Calculated properties

Formula & Functional & Distance between the newly bonded Si and S atoms in the first product [Å] & Mayer bond order between the newly bonded Si and S atoms in the first product & Hirshfeld stockholder charge on the first product's silicon atom [e] & Length of the new hydrogen–bromine bond in the second reaction product [Å] & MBO of the newly formed H–Br bond in product 2 \\
\hline
protolytic elimination of HBr from SiBr4 + CH3SH to form SiBr3SCH3 in the gas phase & ωB97X-D3(BJ) & 2.09 & 1.27 & 0.25 & 1.42 & 0.99 \\